DFT results

[DFT (r2SCAN)] rhombohedral NiCo₂CuAl₄ in R3̄m: density of states within about 0.2 eV of the Fermi energy = 0.453 states/eV per atom